Calculated properties

Calculations on a zero-bias junction of w-ZnO(0001) with N-terminated VN(111) on both sides (monodomain ferroelectric 8 cation layers thick, rocksalt-structured VN strained to be commensurate with it, sharp interfaces) with r²SCAN+rVV10 (remark: the same calculation in HSE06 missed its lab check; an electrode reconstructed; a band edge is near the Fermi level in r2SCAN+rVV10, so carriers may spill into the film) yield an electron injection barrier at the electrode from which the polarization points away of 1.10 eV, an electron Schottky barrier height with polarization pointing toward the interface of 0.35 eV, a φBp at the interface where P points from the electrode into the film of 0.10 eV and a hole barrier Φh at the interface with positive bound polarization charge of 0.84 eV.

Calculations on an MFM capacitor at 0 V (ferroelectric: Pca21 Hf0.5Zr0.5O2 (111), both electrodes: Pt (111)) (6 cation planes thick, ordered alloy, fcc Pt strained to fit the film, abrupt single-domain model, polarization counted from cubic fluorite, with W in place of all the outermost cations and 1 O added for each outermost cation at its top interface, polarized away from the top interface) with PBEsol on r²SCAN+rVV10 geometries (remark: the same calculation in HSE06 missed its lab check; an electrode reconstructed; sensitive to spin; the film became distorted at an interface) yield an electron injection barrier at the electrode from which the polarization points away of 1.96 eV, an electron Schottky barrier height with polarization pointing toward the interface of 2.07 eV, a φBp at the interface where P points from the electrode into the film of 2.05 eV and a hole barrier Φh at the interface with positive bound polarization charge of 1.94 eV.

With r²SCAN+rVV10, we obtain for a shorted MIM structure with rhodium-terminated RhAl(001) plates and a (001)-oriented P4mm KNbO3 insulator (16 cation planes thick, ending in NbO2 below and KO above, CsCl-type RhAl strained to fit the film, abrupt single-domain model, polarized toward the top interface, reached by spontaneous reversal from the opposite polarity) (remark: the same calculation in HSE06 missed its lab check; the electrode is strained by up to 5.6%; sensitive to the k-mesh; carriers spilled into the film in r2SCAN+rVV10, so barriers and fields reflect a pinned band edge, not the interface) an electron injection barrier at the electrode from which the polarization points away of 0.01 eV, an electron Schottky barrier height with polarization pointing toward the interface of -0.20 eV, a φBp at the interface where P points from the electrode into the film of 1.97 eV and a hole barrier Φh at the interface with positive bound polarization charge of 2.18 eV.

With HSE06 band edges on the r²SCAN+rVV10 line-up, we obtain for the Mo/o-ZrO2/Mo stack in short circuit ((001)-oriented Pca2_1 film, (110)-oriented metal) (8 cation planes thick, bcc Mo strained to fit the film, abrupt single-domain model, polarization counted from cubic fluorite, with 1 O added for each outermost cation at its top interface, polarized toward the top interface) (remark: this method missed its lab check) an electron injection barrier at the electrode from which the polarization points away of 1.80 eV, an electron Schottky barrier height with polarization pointing toward the interface of 1.82 eV, a φBp at the interface where P points from the electrode into the film of 3.75 eV and a hole barrier Φh at the interface with positive bound polarization charge of 3.72 eV.